First-principles data

DFT-r2SCAN predicts that tetragonal Ru₄Sc₅Zn (P4/mmm, no. 123) has a plasma energy of 5.62 eV, a root-mean-square Fermi velocity of 5.81 ×10⁵ m/s, an interconnect figure of merit ρλ of 9.64 ×10⁻¹⁶ Ω m², a minimum plasma frequency of 5.22 eV, a ħω_p (max) of 5.81 eV and a resistivity × MFP along the best axis of 8.86 ×10⁻¹⁶ Ω m².
DFT-r2SCAN predicts that tetragonal BiPd₂Pt (P4/mmm, no. 123) has an average Bader volume per Pd atom of 16.1 Å^3, an average Bader volume per Pt atom of 19.2 Å^3 and an average Bader volume per Bi atom of 18.1 Å^3.
r²SCAN+rVV10 gives tetragonal Ba₈Bi₅Pd (I-4, no. 82) an average Bader charge of Ba of 1.23 e, an average Bader charge of Pd of -1.36 e and an average Bader charge of Bi of -1.69 e.
r²SCAN+SOC gives triclinic C₁₁H₁₁AgN₂O₃S (P-1, no. 2) a spin splitting ΔEVB of 0.00 meV, a coefficient α of the SOC-induced valence-band spin splitting of 0.00 eV Å, a conduction-band spin splitting Δc of 0.00 meV and a k-linear conduction-band spin-splitting coefficient of 0.00 eV Å.